Simulation summary

clean W(110) surface with adsorbed methanol, 0.88 intact molecules per nm² by rev-vdW-DF2 -> shortest O(adsorbate)-W(surface) bond length 2.24 Å